Calculated properties

DD-r²SCAN predicts that the (Ca<sub>Ga</sub> + V<sub>O</sub>) complex in beta-Ga<sub>2</sub>O<sub>3</sub> (CN(O site) = 3 Ga at 1.91 Å on average, CN(Ga site) = 6 O at 2.00 Å on average, total moment 0 μ_B in the +1 charge state and 1 μ_B in the 0 charge state) (remark: one charge is never the lowest (negative U); such values missed their lab check) has a vertical photoionisation energy for electron release from charge state 0 of 3.53 eV.
DD-r²SCAN predicts that the Mg<sub>Ti</sub> defect in anatase O<sub>2</sub>Ti in No. 141 (total magnetic moment 2 μB for q = +2 and 1 μB for q = +1) (remark: the same atoms are lower as another defect; the host also self-traps holes; such values missed their lab check) has an E<sub>abs</sub> for hole photoemission to the valence band from q = +2 (vertical) of 2.25 eV.
r²SCAN predicts that the (F<sub>O</sub> + H<sub>i</sub>) complex in ordered Hf<sub>0.5</sub>Zr<sub>0.5</sub>O<sub>2</sub> in No. 7 (on the O sublattice with 1 Hf and 2 Zr neighbours, average bond length 2.11 Å, total magnetization 1 μB for q = -1 and 0 μB for q = -2) (remark: one charge is never the lowest (negative U); such energies were too low in their lab check) has a vertical photoionisation energy for electron release from charge state -2 of 1.51 eV.
r²SCAN gives interstitial Al in alpha-Al2O3 in R-3c (net spin 0 μB at charge +3 and 1 μB at charge +2) (remark: one charge is never the lowest (negative U); such energies were too low in their lab check) a vertical photoionisation energy for electron release from charge state +2 of 4.14 eV and a vertical emission energy for recombination of a valence band hole with the defect in charge state +2 of 3.01 eV.
HISS gives the (Mg<sub>Hf</sub> + V<sub>O</sub>) complex in monoclinic HfO<sub>2</sub> in No. 14 (at the O site with 3 Hf neighbors (average distance 2.08 Å), spin moment 1 μB in the +1 charge state and 0 μB in the 0 charge state) (remark: one charge is never the lowest (negative U); the host also self-traps holes; such values missed their lab check) an E<sub>abs</sub> for hole photoemission to the valence band from q = +1 (vertical) of 2.95 eV.
DD-r²SCAN predicts that F on O's site in monoclinic ZrO2 in P21/c (on the O site with 3 Zr neighbours at a mean 2.09 Å, net spin 0 μB at charge +1 and 1 μB at charge 0) (remark: such values missed their lab check) has a vertical photoionisation energy for electron release from charge state 0 of 1.41 eV.
HSE06 predicts that the (C<sub>Si</sub> + F<sub>i</sub>) complex in low quartz (O<sub>2</sub>Si) (total magnetic moment 1 μB for q = -2 and 0 μB for q = -3) (remark: it has rearranged away from the named sites; the pair isn't bound at some charges; an unsure charge correction; such energies were too low in their lab check) has a vertical photoionisation energy for electron release from charge state -3 of 4.05 eV and a vertical emission energy for recombination of a valence band hole with the defect in charge state -3 of 3.78 eV.
r²SCAN gives a vanadium atom occupying a La lattice site in hexagonal La<sub>2</sub>O<sub>3</sub> in No. 164 (overall spin moment 3 μB when the defect charge is -1, 4 μB when it is -2, metastable arrangement when it is -1) (remark: it has rearranged away from the named sites; such energies were too low in their lab check) a vertical photoionisation energy for electron release from charge state -2 of 1.41 eV.